{"formula": "amorphous InGaZnO4 (cooled at 3 K/ps)", "case": "O atom (bonded to 2 Ga and 1 Zn; 3.40 Å from the defect) at interstitial H (charge +1; as a hydroxyl; nearest metals Zn at 2.6 Å, Ga at 2.6 Å, Zn at 2.7 Å, In at 2.8 Å and In at 3.2 Å)", "xc": "LAK on r2SCAN geometries", "remark": "such values missed their lab check; a learned potential made the glass; includes a lasting rearrangement of the glass", "¹⁷O quadrupole coupling constant (C_Q) [MHz]": 4.58}